Calculated properties

We ran HSEsol on AgPSr [No. 194] and found that its calculated least direct gap is 0.66 eV and its density is 5.52 g/cm³.
We ran DFT-r2SCAN on europium disilicide [No. 164] and found that its shear modulus is 39 GPa and its Young's modulus is 97 GPa.
We ran DD-r²SCANH with spin-orbit coupling on ClF2La [No. 63] and found that its calculated band gap is 8.8 eV.
When TlCuTa2S4 [P3m1] is calculated with r²SCAN+rVV10, the formation energy is -1.0 eV/atom.
We ran r²SCAN fit to orders, Monte Carlo on F6HgPdTl2 [No. 225] (transition: Néel) and found that its Néel temperature by the fit to orders is 71 K.
When BaLu2F8 [C2/m] is calculated with PBE0, the formation energy is -4.2 eV/atom.
We ran DFT-HSE06 on HLuS2 [No. 36] and found that its calculated band gap is 3.0 eV.
We ran DFT-r2SCAN on BCNb [No. 63] and found that its density is 6.77 g/cm³, its cohesive energy is 7.11 eV/atom and its states at Fermi level is 0.22 per eV per atom.